Computed values

| Formula | Space group | System | Theory | Remark | Result |
|---|---|---|---|---|---|
| Sn3WO6 | C2/c | (001) surface | the study of adsorption in HSE06 (starting from r²SCAN's structures) | - | Ead of H using HSE06 0.77 eV |
| (100) cubic NbC surface | - | - | the study of adsorption in HSE06 (starting from r²SCAN's structures) | - | Ead of H using HSE06 0.321 eV |
| (010) PtCuAsS2 surface | Cmc21 | - | the study of adsorption in HSE06 (starting from r²SCAN's structures) | at this coverage | Ead of H using HSE06 0.57 eV; E_ads(H) − E_ads(S) (HSE06) -0.32 eV |
| (10-11) UCr2O6 surface | P-31m | - | the study of adsorption in HSE06 (starting from r²SCAN's structures) | - | Ead of H using HSE06 -1.07 eV; adsorption energy E_ads of CH3 calculated with the HSE06 hybrid functional -0.66 eV; ΔE_ads(H) − ΔE_ads(CH3) (HSE06) -0.41 eV |
| (001) AlCdSbS surface | I212121 | slab: large | the study of adsorption in HSE06 (starting from r²SCAN's structures) | - | Ead of H using HSE06 0.67 eV |
| (100) Zr4AsTe5 surface | C2/m | - | the study of adsorption in HSE06 (starting from r²SCAN's structures) | - | Ead of H using HSE06 0.468 eV |
| (010) MgBaO2 surface | Cmcm | - | the study of adsorption in HSE06 (starting from r²SCAN's structures) | at this coverage | Ead of H using HSE06 0.344 eV |
| (100) MgAg2GeSe4 surface | I-4 | slab: large | the study of adsorption in HSE06 (starting from r²SCAN+rVV10's structures) | at this coverage | Ead of H using HSE06 0.73 eV |